| crystal | space group | system | functional | E_g (DMFT, paramagnetic) [eV] | DMFT mass enhancement | γ per formula unit (DMFT) [mJ/(mol K²)] | maximum persistent local moment μ_loc (one Cartesian component, paramagnetic DMFT) [μ_B] | maximum instantaneous local moment along a single axis (DMFT) [μ_B] |
|---|---|---|---|---|---|---|---|---|
| Al2Co3 | I4/mmm | double counting: fixed, bands: pbesol, kelvin: 600 | PBEsol+DMFT at 600 K with a fixed double counting, paramagnetic | 0.0 | 2.23 | 45.2 | 0.65 | 1.50 |